Calculated properties

Formula; Space group; Case; Method; Remark; Result; measured
LiBi; P4/mmm; (110) surface, 7.1 Å film; GGA-PBE; doubtful; electronic DOS in a window of about ±0.2 eV centered on the Fermi energy 0.501 states/eV per atom; -
TaWS2Se2; P3m1; P substituting for S (next to 3 W), 12.5% P; optB88-vdW; doubtful: the cells may differ in a second way, such as a distortion that only some of them made, so their differences needn't come from the stated change; electronic DOS in a window of about ±0.4 eV centered on the Fermi energy 0.453 states/eV per atom; -
Sb₂STe₂; R3m; -; SevenNet-l3i5+D3(BJ) (machine-learned potential); -; "C44 29.30 GPa; Poisson's ratio (Voigt–Reuss–Hill average) 0.347"; -
Rb₃Au₃Sb₂; R3̄m; Co_Au, 1-in-12 replacement; GGA-PBEsol; -; "a-axis lattice constant 6.323 angstrom; c-axis length 21.85 angstrom; doped-site bond distance d_avg, averaged over the 2 nearest neighbours 2.508 angstrom; change in average atomic volume -0.481 %"; -
Ba2ZrTiO6; P4/mmm; -; GGA-PBEsol; -; "a-axis lattice constant 5.747 angstrom; c-axis length 4.100 angstrom; theoretical density 6.251 g/cc; average nearest-neighbor distance ⟨dNN⟩ 2.173 angstrom; average nearest-neighbor distance around Ba (CN = 12) 2.882 angstrom"; -
InGaBi2; P42/nmc; -; GGA-PBE; without LO-TO splitting; highest Γ-point phonon frequency 124 cm⁻¹; -
Mg₃Zn₂CdO₆; P31m; Ga_Zn, 1-in-6 replacement; vdW-DF-C09; doubtful: it includes the strain energy of another functional's geometry; ΔE_sub -0.2 eV; -
HfReSi; P31m; -; rSCAN; -; electronic DOS in a window of about ±0.4 eV centered on the Fermi energy 0.251 states/eV per atom; -
MgZnSe₂ (112̄0); P3m1; film thickness 4.1 Å; HSE; -; electron affinity χ 3.0 eV; -
LiAgF2; Pmn21; (100) surface, 9.4 Å film; GGA-PBE; -; theoretical VBM–CBM gap 1.2 eV; -
PtPdTe4; P21/c; neutral Pd vacancy, 24-atom cell; r2SCAN+rVV10; -; theoretical energy of the lowest unoccupied state relative to the highest occupied state 0.000 eV; -
face-centered cubic gold (0 0 1); -; film thickness 22.4 Å; revPBE; -; theoretical VBM–CBM gap 0.0 eV; bulk Au (Fm-3m): band gap 0 eV (a metal, no gap)
NbWS2Se2; P-6m2; P substituting for S, 12.5% P; GFN1-xTB (tight binding); -; electronic DOS in a window of about ±0.4 eV centered on the Fermi energy 0.659 states/eV per atom; -
MoSSe; -; sheet; PW91; doubtful; electron affinity χ 3.8 eV; -
La₂Y₃LuO₉; Cm; neutral La_Y (site 1 of 3), 30-site supercell, all Δμ = 0 relative to the elemental phases; LAK; doubtful: it includes the strain energy of another functional's geometry; ΔEf 0.4 eV; -
Sn₃ZnO₄; Pmm2; -; HSEsol; -; theoretical smallest direct gap 2.363 eV; -
MgGeN2; P3m1; (11-20) surface, 9.7 Å film; PET-OMat-S (machine-learned potential); -; surface energy σ 1.1 J m⁻²; -
fcc aluminum (0 0 1); -; film thickness 10.0 Å; r2SCAN+D4; doubtful; electronic DOS in a window of about ±0.2 eV centered on the Fermi energy 0.398 states/eV per atom; -
HfSnS₃Se; Cm; two-dimensional structure, number of layers: 1; rev-vdW-DF2; -; theoretical VBM–CBM gap 0.0 eV; -
zinc-blende InSb; F-43m; (110) surface, 14.1 Å film; HSEsol; -; electron affinity χ 4.1 eV; electron affinity 4.59 eV (single crystal, (110) face, photoelectric threshold minus gap)
AgInBi (0 1 0); Imm2; film thickness 10.6 Å; GGA-PBEsol; -; E_vac − EF 4.2 eV; -
Ga₄AlAs₅; I4̄; -; GGA-PBEsol; without LO-TO splitting; highest Γ-point phonon frequency 345 cm⁻¹; -
BeSiP₂ (112̄0); R3m; film thickness 10.8 Å; HSE06@PBE; -; theoretical smallest direct gap 1.604 eV; -
In2Ge2O7; Fd-3m; neutral Ge vacancy, 44-atom cell; r²SCAN; -; "mean radial shift ⟨Δr⟩ of the defect's first neighbours (negative if inward) 0.193 angstrom; max. displacement of host atoms 0.312 angstrom"; -
strontium disilicide; Pnma; neutral V_Si (site 2 of 3), silicon-rich, 24 atoms/cell; GGA-PBE; doubtful: it includes the strain energy of another functional's geometry; ΔEf 1.1 eV; -
wurtzite GaAs; P63mc; (11-20) surface, 8.0 Å film; HSE06@PBE; -; electron affinity χ 3.5 eV; GaAs (cubic, F-43m): electron affinity 4.07 eV
rhombohedral sodium niobate; R3c; Hf_Nb, 1-in-6 replacement; GGA-PBE; doubtful; "net spin magnetic moment per cell 0.484 μ_B; highest spin moment of any atom 0.049 μ_B"; -
Sr₂Pt₂Cd (1 0 0); Immm; film thickness 6.8 Å; MACE-MPA-0 (machine-learned potential); -; surface energy σ 0.7 J m⁻²; -
zinc oxide; -; (101̄0) slab, about 11 Å thick, with magnesium in place of the outermost zinc; optB88-vdW; -; electron affinity χ 3.9 eV; -
SnSiO4; C2221; (110) surface, 10.2 Å film; DFT-LDA; doubtful: it includes the strain energy of another functional's geometry; surface energy σ 0.4 J m⁻²; -
InGa₄N₅; R3m; Si_Ga (site 2 of 4), 1-in-12 replacement; GGA-PBE; -; ΔE_sub -0.3 eV; -
tungsten ditelluride; -; Ta_W in a sheet, x_Ta = 25%; GGA-PBEsol; -; "thickness between the outermost atoms 3.755 angstrom; doped-site bond distance d_avg, averaged over the 6 nearest neighbours 2.769 angstrom; relative variation of the area per atom 1.028 %"; -